{"formula": "Sc3Pd2Ag intermetallic", "sg": "P4/mmm, no. 123", "xc": "MACE-MPA-0 (machine-learned potential)", "ΔH_f [eV per atom]": -0.69}
{"formula": "Cs4AuI2Cl", "sg": "P2/m, no. 10", "xc": "r²SCAN", "max. Γ phonon freq. (computed cell) [cm⁻¹]": 95.38}
{"formula": "LaAlWO6 (lanthanum aluminum tungsten oxide)", "sg": "P312, no. 149", "xc": "GGA-PBEsol", "shear modulus (VRH average) [GPa]": 56.67, "E_Hill [GPa]": 150.9, "elastic modulus C11 [GPa]": 274.8, "elastic modulus C12 [GPa]": 128.3, "elastic modulus C13 [GPa]": 97.53}
{"formula": "Zr5AlC2", "sg": "P-6m2", "xc": "HSE12s", "computed band gap E_g [eV]": 0.00}
{"formula": "ScAl5N6", "sg": "P3m1", "case": "+3% biaxial strain in the (0001) plane, other dimensions held", "xc": "HSE", "computed band gap E_g [eV]": 4.16}
{"formula": "barium orthogermanate (Ba2GeO4)", "sg": "I4/mmm, no. 139", "xc": "rigid-ion Morse (force field)", "cell volume per atom [Å³ per atom]": 14.6}
{"formula": "Ca2Pd4SiGeP2", "sg": "Amm2, no. 38", "xc": "GGA-PBEsol", "theoretical density [g/cm^3]": 6.552, "mean NN distance [Å]": 2.511, "length of lattice vector a [Å]": 5.890, "b lattice parameter [Å]": 5.866, "length of lattice vector c [Å]": 9.808, "⟨d_NN⟩ (P site, 5-fold coordination) [Å]": 2.414}
{"formula": "Nb3MoCo2 intermetallic", "sg": "Fmm2, no. 42", "xc": "PET-OMat-S (machine-learned potential)", "lowest zone-centre optic mode frequency (negative when imaginary) [cm⁻¹]": 128.0}
{"formula": "InGeGaTe3", "sg": "I4mm, no. 107", "case": "(100) biaxial strain, ε_∥ = +2%, ε_⊥ = 0", "xc": "r2SCAN+SOC", "remark": "doubtful: the average over energy may be far from the value at the Fermi level itself, and can even change the other way", "density of states within about 0.2 eV of the Fermi energy [states/eV per atom]": 0.353}
{"formula": "Sr2Ca4GeO8", "sg": "I4/mmm", "xc": "r²SCAN", "average electron effective mass [mₑ]": 0.41}
{"formula": "Ga3InP3Sb", "sg": "Amm2, no. 38", "xc": "vdW-DF2", "ΔH_f [eV per atom]": -0.27}
{"formula": "GaAl3SbAs3", "sg": "P3m1", "xc": "r²SCAN", "cell volume per atom [Å³ per atom]": 24.4}
{"formula": "Sr2Bi2O7 (strontium bismuth oxide)", "sg": "Imma, no. 74", "case": "+0.5% equibiaxial strain in (010)", "xc": "GGA-PBEsol", "remark": "without LO-TO splitting", "highest-frequency Γ mode without LO–TO splitting [cm⁻¹]": 650}
{"formula": "As4SeS3Br4", "sg": "Cm, no. 8", "xc": "HSE06+D3", "mean separation ⟨d⟩ between selenium and its 3 closest neighbors [Å]": 2.575, "mean separation ⟨d⟩ between sulfur and its 3 closest neighbors [Å]": 2.486}
{"formula": "Ba2ZrS2Se2", "sg": "I4/mmm, no. 139", "xc": "r²SCAN", "computed minimum vertical band gap [eV]": 0.787}
{"formula": "CdMg2S2Se", "sg": "R3m", "case": "at 8 GPa", "xc": "r²SCAN", "remark": "without LO-TO splitting", "highest-frequency Γ mode without LO–TO splitting [cm⁻¹]": 397}